We ran DFT-r2SCAN on the (110) surface of Cr2Co [I4/mmm] (8.5 Å film) and found that its surface formation energy is 3.6 J/m².

When a neutral Co-on-Ir antisite (Co_Ir) in TiIrCo6 [P4/mmm, no. 123] (32-atom supercell, referenced to the pure elements) is calculated with DFT-r2SCAN (remark: doubtful), the E_f is -0.3 eV.